DFT results

When MnBr3 (R-3c) is calculated with r2SCAN+rVV10, the magnetic moment is 1.00 μB per atom. When Li5Co2MnO8 (C2/m) is calculated with r2SCAN+U, the E_f is -1.84 eV per atom. When K2AgAuF8 (Fmmm) is calculated with HSE06, the calculated band gap is 3.37 eV. When TiZnGe (P63/mmc) is calculated with r2SCAN, the magnetic moment is 0.16 μB per atom. We ran r2SCAN on HoTiSi (P4/nmm) and found that its D_calc is 6.56 g/cc, its energy relative to competing phases is -35 meV per atom and its DOS(EF) is 0.41 per eV per atom. When MnHg2Tl2 (C2/m) is calculated with r2SCAN, the volume per atom is 24.9 Å³/atom. We ran PBE on Gd2ReB6 (Pmma) and found that its compression modulus is 196 GPa. We ran r2SCAN+U on Sr2MnTcO6 (I4/mmm) and found that its largest local moment is 3.22 μB, its saturation magnetization is 0.19 T, its magnitude of the spin polarization at the Fermi level is 93 % and its magnetic energy difference ΔE = E_other − EFM (lowest-energy other order) is -156.2 meV per magnetic atom. When SiO(SO4) (I422) is calculated with r2SCAN, the D_calc is 1.78 g/cc and the crystal binding energy relative to isolated atoms is 5.04 eV per atom. When LaNiP (P63/mmc) is calculated with r2SCAN, the shear modulus is 52 GPa and the Young's modulus is 135 GPa. When Sr3AsN (Pnma) is calculated with PBE, the magnetic moment is 0.00 μB per atom. When Sr(OH)2·2H2O (Cm) is calculated with r2SCAN+rVV10, the magnetic moment is 0.00 μB per atom. When NaCrF4 (P-421m) is calculated with r2SCAN, the largest local moment is 2.34 μB, the saturation magnetization is 0.00 T and the magnetic energy difference ΔE = E_other − EFM (lowest-energy other order) is -9 meV per magnetic atom. We ran G0W0 with spin-orbit coupling on SrCdHf2O6 (R3) and found that its calculated band gap is 4.77 eV. When Li2SrSnO4 (I-42m) is calculated with r2SCAN, the E_f is -2.26 eV per atom. We ran r2SCAN on Be6Nb2VN9 (P1) and found that its E_f is -1.09 eV per atom. When NbSe2ICl (P-1) is calculated with r2SCAN+rVV10, the E_f is -0.92 eV per atom. We ran r2SCAN on Li9NSe3 (Pm-3m) and found that its E_f is -1.12 eV per atom. We ran r2SCAN+U on Mn3O4F (Cmcm) and found that its E_f is -2.06 eV per atom. When Co2Pd6Pt (Cmmm) is calculated with r2SCAN, the largest local moment is 2.36 μB, the saturation magnetization is 0.59 T, the magnitude of the spin polarization at the Fermi level is 59 % and the magnetic energy difference ΔE = E_other − EFM (lowest-energy other order) is 17 meV per magnetic atom. We ran r2SCAN on ThPa2Hf2P5 (P63/mmc) and found that its compression modulus is 135 GPa. We ran r2SCAN+U on Sr3CoO5 (P-3) and found that its E_f is -2.44 eV per atom. We ran r2SCAN on Sr4CuZnW2O12 (P4/m) and found that its volume per atom is 12.4 Å³/atom. We ran r2SCAN on Hf2TiB4 (Immm) and found that its volume per atom is 11.1 Å³/atom. We ran r2SCAN+rVV10 on Li2EuSiO4 (I-42m) and found that its volume per atom is 10.9 Å³/atom. When Gd2CO (R-3m) is calculated with r2SCAN, the largest local moment is 6.93 μB, the saturation magnetization is 2.55 T, the magnitude of the spin polarization at the Fermi level is 100 % and the magnetic energy difference ΔE = E_other − EFM (lowest-energy other order) is 4 meV per magnetic atom. When tetragonal NbRu is calculated with PBE, the D_calc is 10.08 g/cc, the energy relative to competing phases is 1 meV per atom, the crystal binding energy relative to isolated atoms is 7.06 eV per atom and the DOS(EF) is 1.25 per eV per atom. We ran r2SCANh on titanite-type CaAlTaO5 and found that its calculated band gap is 5.39 eV. We ran PBEsol on Rh2Pt (C2/m) and found that its magnetic moment is 0.00 μB per atom. When quadruple perovskite Cu3Mn4ThO12 (pair: Cu Mn) is calculated with PET-OMATPES, in a cluster expansion on structures that the potential relaxed and DFT didn't (remark: or higher), the temperature for complete loss of chemical long-range order from an MLIP cluster expansion (CE) is 4000 K. We ran HSEsol on Mg2SiC2 (Ibam) and found that its E_f is 0.14 eV per atom. We ran r2SCAN+rVV10 on LiPd2AlO6 (C2/m) and found that its E_f is -1.47 eV per atom.